First-principles data

We ran DFT-r2SCAN on GaCaB3O7 (Cmme, no. 67) (at 300 K) and found that its cutoff frequency for 50% of the phonon heat transport is 113 1/cm and its cutoff frequency for 90% of the phonon heat transport is 501 1/cm.

We ran DFT-r2SCAN on CdMgSi2As4 (I-4, no. 82) (at 600 K) and found that its lattice thermal conductivity (k_L) is 4.6 W/m·K, its monoisotopic lattice thermal conductivity is 4.6 W/m·K, its lattice thermal conductivity at a grain size of 100 nm is 2.3 W/m·K, its phonon thermal diffusivity D_ph is 2.7 mm²/s, its isochoric heat capacity Cv is 1.70 MJ/(m³ K) and its C_v-weighted anharmonic phonon linewidth as % of frequency is 1.8.

When electrons in Ba4Hf3S10 (I4/mmm) is calculated with r²SCAN with spin–orbit coupling (remark: The undoped crystal's own electrons and holes change the coefficient by 10 μV/K or more up to 10¹⁸ per cm³ at 900 K, and the second set's often at heavier doping and lower temperature too. Those values hang on the gap, and on giving electrons and holes the same relaxation time. r2SCAN usually makes a gap too narrow. HSE06 gives these bands a gap of 1.43 eV), the thermoelectric power at 300 K and a carrier density of 1e+18 cm⁻³ is -431 μV K⁻¹, the thermoelectric power at 300 K and a carrier density of 1e+19 cm⁻³ is -236 μV K⁻¹ and the thermoelectric power at 300 K and a carrier density of 1e+20 cm⁻³ is -65 μV K⁻¹.

When B2 PtHf is calculated with DFT-r2SCAN (remark: has imaginary modes), the most negative vibrational frequency of the lattice is -63 1/cm and the phonon cut-off frequency ν_max is 164 1/cm.

When MoGdN3 (C2/c, no. 15) (at 300 K) is calculated with DFT-r2SCAN, the phonon frequency at 50% of cumulative κ_lat (grain size 100 nm) is 63 1/cm and the phonon frequency at 90% of cumulative κ_lat (grain size 100 nm) is 210 1/cm.

When Sc2Ba3Ge4O14 (C2, no. 5) is calculated with DFT-r2SCAN (remark: signs depend on the cell's orientation), the ionic contribution to the clamped EO tensor element r63 is -1.41 pm/V, the ionic contribution to the clamped EO tensor element r52 is -1.34 pm/V, the ionic contribution to the clamped EO tensor element r22 is -0.97 pm/V, the ionic contribution to the clamped EO tensor element r12 is 0.85 pm/V, the ionic contribution to the clamped EO tensor element r43 is 0.84 pm/V and the ionic contribution to the clamped EO tensor element r32 is 0.40 pm/V.

We ran r²SCAN+U on VSnO2 (C2/m, no. 12) and found that its rms displacement of O along the a axis at 298 K is 0.078 Å, its O rms displacement from equilibrium along b, ⟨u_b²⟩^(1/2), at 298 K is 0.075 Å and its rms displacement of O along c at 298 K is 0.077 Å.

We ran DFT-r2SCAN on Ti5Si3C (P63/mcm) and found that its energy below which phonons contribute half of the electrical resistivity at 77 K is 12 meV.